amorphous oxide with a metal composition of In:Ga:Zn = 1:2:1, Zn atom (bonded to 4 O at 1.94 to 2.08 Å) (the lower in coupling of 2 such), defect-free quenched configuration #7
functional: HSE06 on r2SCAN geometries
remark: such values missed their lab check; a learned potential made the glass
zinc-67 quadrupolar coupling C_Q: 15.3 MHz

AuAl2 (space group Fm-3m), Co migration by the vacancy mechanism, on Al's site, paired with a vacancy of Al
functional: r²SCAN
Bader charge on Co in the most stable configuration: -0.48 e
magnetic moment of Co in the lowest-energy state: 1.38 μB
relaxation volume in the lowest-energy state: -6.1 Å3
shortest Co–Al interatomic distance in the most stable configuration: 2.60 Å
shortest Co–Au interatomic distance in the most stable configuration: 2.98 Å

interstitial H near the interface of Al2O3 on 4H-SiC(0001), 5.1 Å into the 4H-SiC from interface 2, the C face, (000-1), of 4H-SiC against Al2O3, bonded to 1 C + 1 Si at charge +1, bonded to 3 Si at charge -1
functional: HSE06
remark: one site in one model
total spin magnetization in charge state -1: 0.00 μB
d_min of the H atom (bond to Si, q = -1): 1.722 Å
q_IAO(H), charge state -1: -0.29 e

amorphous oxide of Ga and Zn in the atomic ratio 1:5, Zn atom (neighbours O at 1.92, 1.95 and 1.96 Å; H at 1.57 Å; nearest metal Zn at 2.93 Å; 1.57 Å from the defect) at interstitial H (charge -1; as H on metal; nearest metals Zn at 1.6 Å, Zn at 1.7 Å, Zn at 2.8 Å, Zn at 3.1 Å and Zn at 3.2 Å)
functional: r²SCAN
remark: not checked against measurements; a learned potential made the glass; usually not the lowest form at this charge; includes a lasting rearrangement of the glass; without the cell's charged background, about 0.2 eV higher per unit of positive charge; with the core hole its sign may differ
Zn 1s binding energy shift in the initial-state approximation, relative to the Zn mean in the pristine film: -0.09 eV
initial-state Zn 1s core-level shift (CLS) from the same atom's binding energy in the pristine structure: -0.05 eV

bulk AlAs (F-43m) in which 3.12% of the arsenic sites are occupied by selenium (impurity density 6.8×10²⁰ cm⁻³), regularly spaced neutral dopants, constrained to the pristine r2SCAN cell, no SO coupling
functional: TASK on r2SCAN geometries
remark: the same calculation in HSE06 missed its lab check
calculated host band gap change from the same number of free electrons alone (jellium countercharge, no dopant atoms): -0.054 eV
m*e,opt of the undoped host at matched carrier density with jellium compensation: 0.383 m_e
Drude plasma frequency of the pristine host with the same electron concentration and a uniform compensating background: 1.57 eV

amorphous Ga-Zn oxide (Ga:Zn = 2:1), Ga atom (bonded to 5 O; to 4 O without the defect; 3.93 Å from the defect) at an O vacancy (charge 0; the missing O was bonded to 2 Ga and 2 Zn; nearest metals Zn at 2.1 Å, Ga at 2.2 Å, Ga at 2.2 Å, Zn at 2.3 Å and Ga at 3.5 Å)
functional: r²SCAN
remark: not checked against measurements; a learned potential made the glass; with the core hole its sign may differ
Ga 1s binding energy shift in the initial-state approximation, relative to the Ga mean in the pristine film: 0.34 eV
initial-state Ga 1s core-level shift (CLS) from the same atom's binding energy in the pristine structure: -0.22 eV

aqueous [Pb(C6H4O2)2]²⁻, distorted seesaw, singlet, ligand bound by 4 phenolic O; ligand, in any protonation state: catecholate
functional: ωB97M-V/SMD//B3LYP-D4 with no outer waters
IAO partial charge of Pb: 1.09 e
mean intrinsic atomic orbital charge per catecholate ligand: -1.54 e

gaseous TeEtF, name: ethylfluorotellurium
functional: G0W0@ωB97X-D3(BJ)//ωB97X-D3(BJ)
remark: not checked against measurements
binding energy of occupied level 2, counted from the highest, with levels of like energy grouped: 10.9 eV
binding energy of occupied level 3, counted from the highest, with levels of like energy grouped: 13.2 eV
binding energy of occupied level 4, counted from the highest, with levels of like energy grouped: 13.7 eV
binding energy of occupied level 5, counted from the highest, with levels of like energy grouped: 14.4 eV
binding energy of occupied level 6, counted from the highest, with levels of like energy grouped: 14.5 eV
binding energy of occupied level 7, counted from the highest, with levels of like energy grouped: 15.4 eV

fluorinated rutile SnO₂(110) with terminal and bridging F coverages of 4.7 and 4.7 nm⁻², reacted MoO2Cl2 (turned into Cl2FMoO2 (with F from the slab, on F and Sn)), at a coverage of 0.78/nm²
functional: r2SCAN on r2SCAN+rVV10 geometries
remark: other products may be lower
ΔE_vac relative to the adsorbate-free surface: 0.20 eV

amorphous In₂O₃, O atom (bonded to 3 In; 2.85 Å from the defect) at an O vacancy holding two H (charge +2; as one H on metal and a hydroxyl; the missing O was bonded to 4 In; nearest metals In at 2.0 Å, In at 2.3 Å, In at 2.4 Å, In at 2.9 Å and In at 4.0 Å)
functional: r²SCAN
remark: not checked against measurements; a learned potential made the glass; without the cell's charged background, about 0.2 eV higher per unit of positive charge; with the core hole its sign may differ
O 1s binding energy shift in the initial-state approximation, relative to the O mean in the pristine film: 0.10 eV
initial-state O 1s core-level shift (CLS) from the same atom's binding energy in the pristine structure: 0.59 eV

α-quartz SiO2 (space group P3221), Zr on Si's site next to interstitial F, charge 0, spin 1/2, about C1 symmetry, nucleus: Si with 4 O at 1.61 Å, 3.32 Å from the atom with the most spin
functional: HSE06
remark: the isotropic part lacks core polarization
isotropic part of the ²⁹Si hyperfine tensor: 2.08 MHz
A_dip(²⁹Si) (A∥ = A_iso + 2A_dip): -0.34 MHz

a-InGaZnO₄ model prepared by cooling at 3 K/ps, O atom (bonded to 1 Ga and 2 Zn; 3.71 Å from the defect) at interstitial H (charge +1; as a hydroxyl; nearest metals Ga at 2.5 Å, In at 2.7 Å, Ga at 2.9 Å, In at 3.1 Å and Zn at 3.1 Å)
functional: LAK on r2SCAN geometries
remark: such values missed their lab check; a learned potential made the glass
oxygen-17 quadrupolar coupling C_Q: 3.08 MHz

Ag substituting for Rh at the Σ3 (111)[11̄0] symmetric tilt grain boundary in RhAl with the CsCl structure, solute at the Rh site with the most free volume, 1 atom per 0.61 nm²
functional: r²SCAN
remark: not checked against measurements
energy change on moving the solute from a substitutional site in bulk RhAl to the segregation site: -1.29 eV

Ge(GeH₃)₂(OH)-GeH₃ + F⁻ + NH₄⁺ in water, Ge-Ge bond cleavage (cluster model of germanium), microsolvated by 3 additional H2O, c(preassociated etchant) = 1 mol/L, direct path without an adduct
functional: PBE0-D3(BJ)/SMD//B3LYP-D4
remark: this method missed its lab check; the change with temperature is unreliable; ωB97M-V's barriers for Ge and SiGe are far above those from measured etch rates
log₁₀(k_TST/s⁻¹) per bond (80 °C, [preassociated etchant] = 1 M): -7.5

the gas-phase protolysis PtCl2(CO)2 + (CH3)2NNH2 → Pt(CH3N(CH3)NH)Cl(CO)2 + HCl
functional: r2SCAN-D4//ωB97X-D3(BJ)
remark: the same calculation in ωB97M-V missed its lab check on transition metals' reaction enthalpies
enthalpy change of the reaction at 298 K: 42.5 kJ/mol

CuAu-I ordered InGaAs2 (space group P-4m2), S on As's site next to a vacancy of As, In and Ga in alternate (001) planes (the real alloy is mostly random), charge 0, C1 symmetry, local vibrational mode: the only one
functional: r²SCAN
remark: may lie within the host's longitudinal optical band
kinetic energy distribution (KED) fraction for the S atom in the defect: 0.71
fraction of the mode's kinetic energy on one In atom 2.58 Å from the defect S atom: 0.04
kinetic energy fraction of the mode localized on the larger contributor of the 2 Ga neighbors at 2.42 Å from the defect S: 0.04
lower of the kinetic energy distribution (KED) fractions for the 2 gallium atoms 2.42 Å from the defect's sulfur: 0.04
angle of the mode eigenvector to the crystallographic c axis at the defect's sulfur atom: 35 °

YAG (Y₃Al₅O₁₂) (space group Ia3̄d, no. 230), Ta interstitial (Taᵢ)
functional: DD-RSH-CAM
r_min(Ta–O), charge state q = 0: 1.93 Å

monoclinic ZrO2 (space group P21/c), Cl on O's site next to Nb on Zr's site, charge -1, spin 1/2, on the O site with 3 Zr at a mean 2.09 Å, about C1 symmetry, nucleus: O with 3 Zr at 2.12 to 2.18 Å and 1 Nb at 2.20 Å, 2.2 Å from the atom with the most spin
functional: r2SCAN on HSE06 geometries
¹⁷O CQ: -0.64 MHz
atomic spin population (Voronoi partitioning): 0.044 electrons

gaseous SiH(NSi2H6), name: (disilylamido)hydridosilicon
functional: binary-encounter-Bethe (BEB) theory on G0W0 levels//ωB97X-D3(BJ)
remark: this method missed its lab check
maximum total EI cross section: 14.8 Å²

an O dangling bond (backed by two Hf) with Cl in place of the O near the interface of amorphous HfO2 on monolayer WS2, 1.2 Å into the amorphous HfO2 from interface 1
functional: r2SCAN+rVV10
remark: one site in one model; shallow levels aren't counted
lowest-energy charge state throughout the monolayer WS₂ gap: 0.00 e

bare Ge(100), with buckled dimers (p(2×2)), surface Ge atom (bonded to 3 Ge, and to C of the adsorbate; 0.3 Å below the adsorbate-free surface's top heavy atom; Ge-Ge 2.47 to 2.57 Å, Ge-adsorbate C 1.99 Å) beside the adsorbed product of the step ZnEt* → Zn* + Et* (earlier: ZnEt2 dissociates at its bond to Et), coverage 0.78 per nm²
functional: HSE06 ΔSCF on r2SCAN+rVV10 geometries
remark: its lab check passed, but had no case like this; a 3p hole stands in for the 3d one; the product may have lower forms
Ge 3d5/2 BE (vs. E_vac of the adsorbate-free surface, one-point calibration to experiment): 33.64 eV
Ge 3d5/2 BE shift from the substrate signal: -0.18 eV

TiSi₂ (space group Cmcm, no. 63), Inᵢ migration, cell edges ordered a < c < b
functional: r²SCAN
remark: not checked against measurements; a lower, disordered structure isn't counted
Em in the (010) plane: 2.00 eV
migration barrier in all three dimensions: 2.52 eV
highest saddle-point energy along the In diffusion path relative to bulk In: 7.78 eV

zinc-blende GaAs (space group F4̄3m, no. 216), B-Cu pair (B_Ga–Cu_Ga), charge -2, Cs symmetry, local vibrational mode: the 2nd highest of 3
functional: RPBE at r2SCAN's lattice
ω_harm (64-site cell, 1 k-point): 504 cm⁻¹

reaction Ni(Me-amd)2(g) + Al(C2H5)3(g) → Ni(s) + Al(Me-amd)(C2H5)2(g) + CH3NC(CH3)NCH2(g) + C2H6(g), Me-amd: N,N'-dimethylacetamidinate
functional: rev-vdW-DF2
remark: this method missed its lab check, putting depositions too far uphill
E_elec(products) − E_elec(reactants): -1.85 eV
free energy of reaction, ΔGr, at 200 °C and a partial pressure of 1 bar for each gas: -2.51 eV
free energy of reaction, ΔGr, at 300 °C and a partial pressure of 1 bar for each gas: -2.64 eV
free energy of reaction, ΔGr, at 400 °C and a partial pressure of 1 bar for each gas: -2.77 eV